DFT results

transition-state theory on RPBE//r²SCAN+rVV10 predicts that the etch step (*O)Si(OH)3 + H2O(g) → *OH + Si(OH)4(g) (H2O breaking the last Si-O back bond; once the site has reacted with 2 H2O) on hydroxylated α-quartz SiO$_{2}$(10$\bar{1}$0) with 7.6 vicinal silanols nm⁻² (1.31 nm² surface cell) (remark: r2SCAN+rVV10 missed its lab check on barriers; this method's largest rise lies between other states) has a log10(r/s⁻¹) for barrier crossing per vacant site from the gas at 1 Torr and 25 °C of -13.7, a log10(r/s⁻¹) for barrier crossing per vacant site from the gas at 1 Torr and 250 °C of -6.9, a log10(r/s⁻¹) for barrier crossing per vacant site from the gas at 1 Torr and 600 °C of -3.2, a log10 of the elementary-step rate constant in s⁻¹ from the adsorbed state at T = 25 °C of -7.3, a log10 of the elementary-step rate constant in s⁻¹ from the adsorbed state at T = 250 °C of 1.6 and a log10 of the elementary-step rate constant in s⁻¹ from the adsorbed state at T = 600 °C of 6.3.